DFT results

We ran LAK on MgS₂Sr (space group R3̄m, no. 166) (uniaxially strained by +2% along [112̄0], zero transverse strain) and found that its calculated energy gap is 3.38 eV.
When zinc-blende GeSi ((001) in-plane biaxial strain of -1.6%) is calculated with GW (G0W0@PBE), the calculated energy gap is 0.84 eV. Experimentally, Si0.5Ge0.5 (alloy, amorphous) has an optical gap of 1.45 eV (film, hydrogenated a-Si,Ge:H, about 50 at.% Ge, glow discharge, Tauc plot).
When HS (space group Fm3̄m, no. 225) is calculated with PET-OMat-S (machine-learned potential) (remark: doubtful: it includes the strain energy of another functional's geometry), the heat of formation is 1.15 eV/atom.
When GaInSb₂ (space group P3m1, no. 156) is calculated with GGA-PBE, the mean atomic volume is 33.3 Å3/atom.
We ran GGA-PBE on Al₃InN₄ (space group P3m1, no. 156) (remark: without LO-TO splitting) and found that its maximum zone-center phonon frequency (no LO-TO splitting) is 793 1/cm.
When MoSe₄Te₄W₃ (space group Pmm2, no. 25) (uniaxial strain ∥ [001]: -1%) is calculated with PBE0@PBE, the calculated energy gap is 1.74 eV.
We ran rVV10 on GeO₂Pb (space group P4/nmm, no. 129) and found that its effective mass of electrons is 0.33 m₀.
When a two-dimensional crystal of ClGe₂N (under an in-plane biaxial strain of -1%) is calculated with GGA-PBE, the E_vac − E_CBM is 4.09 eV.
We ran GGA-PBEsol on Ba₂CoCuO₆ (space group P3̄m1, no. 164) (uniaxial strain ∥ [0001]: -1.5%) and found that its mean atomic volume is 13.0 Å3/atom.
We ran PET-OMAD-S (machine-learned potential) on SnCdS2 (space group P4/mmm) (+1% uniaxial strain along [100]) and found that its mean atomic volume is 21.6 Å3/atom.
When BrClN₂Th₂ (space group P2₁/m, no. 11) (+3% biaxial strain in (001), no Poisson relaxation) is calculated with MACE-MPA-0 (machine-learned potential), the energy relative to the unstrained structure is 15.89 meV per atom and the mean biaxial stress (tension positive) is 3.526 GPa.
We ran revTPSS on Ga₂NP (space group P3m1, no. 156) and found that its N(E) within ~0.2 eV of EF is 0.082 states/eV per atom.
When AlN₃Zr₄ (space group P6₃/mmc, no. 194) is calculated with r²SCAN, the heat of formation is -1.59 eV/atom.
When YAgO2 (space group P63/mmc) (+3.6% biaxial strain in the (0001) plane, other dimensions held) is calculated with HSE06@PBE, the calculated energy gap is 3.66 eV.
When SnSi5Ge6 (space group C2) (+1% biaxial strain in the (010) plane) is calculated with PET-MAD-S 1.6 (machine-learned potential), the lowest zone-centre optic mode frequency (negative when imaginary) is 80.34 1/cm.
When N₈PbSi₅ (space group I4̄, no. 82) is calculated with HSE06@PBE, the calculated smallest valence-to-conduction band gap at the same k-point is 3.788 eV.